TiPtCuAl (F-43m) by MACE-MPA-0 (machine-learned potential) → atomic volume 14.6 Å3/atom
MgCd6O7 (Imm2) by DFT-LDA → atomic volume 15.2 Å3/atom
HfNi4Cu (F-43m) by MACE-MPA-0 (machine-learned potential) → atomic volume 12.7 Å3/atom
Ba2SrZnS4 (P2/m) by GGA-PBEsol → atomic volume 26.4 Å3/atom
BaSr5SSe3Te2 (Cm) by SOGGA → atomic volume 31.9 Å3/atom
Zn2Al2Se3Te2 (P-3m1) by r2SCAN+D3(BJ) → atomic volume 24.8 Å3/atom
MgRh2In (Fm-3m) by HISS → atomic volume 15.3 Å3/atom
Nb4WC2N3 (P-6m2) by MACE-MPA-0 (machine-learned potential) → atomic volume 10.9 Å3/atom
Sc4TiVPd6 (C2/m) by GGA-PBEsol → atomic volume 16.6 Å3/atom
Sc2FeAuC (P4/mmm), at 4 GPa by GGA-PBEsol → atomic volume 14.5 Å3/atom
Ag2ZnSiSTe3 (Cm) by r²SCAN → atomic volume 27.4 Å3/atom
Y3Zn2In (P4/mmm) by GGA-PBEsol → atomic volume 23.0 Å3/atom
ScHfNi (P4/nmm) by HSE → atomic volume 19.8 Å3/atom
SrMg2PtCd (I4mm) by r²SCAN → atomic volume 24.4 Å3/atom
La2RuCuC (P4/mmm) by N12 → atomic volume 21.0 Å3/atom
Cs2Hg2Br2I3Cl (Pm) by GGA-PBEsol → atomic volume 43.2 Å3/atom